When tetragonal MgPd₅Ga in P4/mmm is calculated with r²SCAN, the reflectivity (450 nm) is 54 %, the reflectivity (550 nm) is 58 %, the reflectivity (633 nm) is 59 % and the reflectivity (650 nm) is 59 %.
When orthorhombic MgPd₃Ag₂ in Cmmm is calculated with r²SCAN, the reflectivity (450 nm) is 54 %, the reflectivity (550 nm) is 60 %, the reflectivity (633 nm) is 62 % and the reflectivity (650 nm) is 62 %.
When rhombohedral Zr₂CrCo₃ in R3̄m is calculated with r²SCAN, the reflectivity (450 nm) is 60 %, the reflectivity (550 nm) is 60 %, the reflectivity (633 nm) is 62 % and the reflectivity (650 nm) is 62 %.
We ran r²SCAN on tetragonal Pt₇InGe₂ in I4/mmm and found that its reflectivity (450 nm) is 57 %, its reflectivity (550 nm) is 59 %, its reflectivity (633 nm) is 62 % and its reflectivity (650 nm) is 62 %.
When tetragonal Sc₄Sb₂O in I4/mmm is calculated with r²SCAN, the reflectivity (450 nm) is 34 %, the reflectivity (550 nm) is 29 %, the reflectivity (633 nm) is 33 % and the reflectivity (650 nm) is 35 %.
When tetragonal Hf₂GaSb₃ in P4̄m2 is calculated with r²SCAN, the reflectivity (450 nm) is 50 %, the reflectivity (550 nm) is 43 %, the reflectivity (633 nm) is 45 % and the reflectivity (650 nm) is 44 %.
When orthorhombic SrIrGe₂ in Cmcm is calculated with r²SCAN, the reflectivity (450 nm) is 40 %, the reflectivity (550 nm) is 49 %, the reflectivity (633 nm) is 50 % and the reflectivity (650 nm) is 50 %.
We ran r²SCAN on orthorhombic MgPd₂Si in Pnma and found that its reflectivity (450 nm) is 50 %, its reflectivity (550 nm) is 53 %, its reflectivity (633 nm) is 58 % and its reflectivity (650 nm) is 58 %.
We ran r²SCAN on YCu8Zn4 in I4/mmm and found that its reflectivity (450 nm) is 60 %, its reflectivity (550 nm) is 67 %, its reflectivity (633 nm) is 79 % and its reflectivity (650 nm) is 80 %.
When orthorhombic Hf₅Bi in Cmmm is calculated with r²SCAN, the reflectivity (450 nm) is 49 %, the reflectivity (550 nm) is 49 %, the reflectivity (633 nm) is 54 % and the reflectivity (650 nm) is 54 %.
When tetragonal SrCuAs₂ in I4/mmm is calculated with r²SCAN, the reflectivity (450 nm) is 34 %, the reflectivity (550 nm) is 54 %, the reflectivity (633 nm) is 67 % and the reflectivity (650 nm) is 68 %.
When monoclinic MgPd₂Pt₄ in C2/m is calculated with r²SCAN, the reflectivity (450 nm) is 66 %, the reflectivity (550 nm) is 69 %, the reflectivity (633 nm) is 72 % and the reflectivity (650 nm) is 72 %.